Simulation summary

We ran r²SCAN on a (100) slab of TiNiSi-type MnCoSi (Mn termination above Co) and found that its tensile surface stress averaged over directions is -1.0 N/m.

When a pair of Au_Ge and Ge_Au antisite defects in Ca6Au5Ge [Cmmm, No. 65] (charge: 0) is calculated with r²SCAN, the energy to exchange two nearby atoms is -0.17 eV.

When a dilute Y_Fe center in FeB4 (iron tetraboride) [Pnnm, No. 58] is calculated with r²SCAN, the heat of solution at saturation is 9.35 eV and the change of volume is 16.6 Å³ per solute atom.

We ran HSE06 on P on Si's site in ZrSi2O6 [C2/c] (remark: further charges may be stable) and found that its transition level above valence band (+1/0) is 5.71 eV, its transition level below conduction band (+1/0) is 1.07 eV, its transition level above valence band (0/-1) is 5.80 eV and its transition level below conduction band (0/-1) is 0.99 eV.

When an Er_Au center in K5AuP2 [P6_3/mmc, No. 194] is calculated with r²SCAN+rVV10 with HSE06 band edges, the zero phonon line (hole capture at charge 0) is 0.76 eV, the relaxation energy (hole capture at charge 0) is 0.77 eV, the mean phonon energy (hole capture at charge 0) is 5 meV, the lower bound on the Huang Rhys factor (hole capture at charge 0) is 146.6 and the classical barrier to nonradiative capture (hole capture at charge 0) is 0.00 eV.

We ran r²SCAN on a (100) slab of κ-Co3AlC [Pm-3m, No. 221] (Co2C termination above CoAl) and found that its work function is 5.02 eV.

We ran r²SCAN+rVV10 with HSE06 band edges on interstitial I in rhombohedral SbI3 [R-3] (remark: further charges may be stable) and found that its transition level above valence band (+3/+1) is 0.01 eV, its transition level below conduction band (+3/+1) is 2.61 eV, its transition level above valence band (+1/-1) is 1.09 eV and its transition level below conduction band (+1/-1) is 1.52 eV.

We ran r²SCAN on a (10-1) slab of Bi6Ti3RuO18 [P1, No. 1] (O termination above O, Bi, a half layer of O and Ti and, on the other side, a half layer of O termination above Bi) and found that its mean surface energy is 0.84 J/m² and its mean tensile surface stress averaged over directions is -0.4 N/m.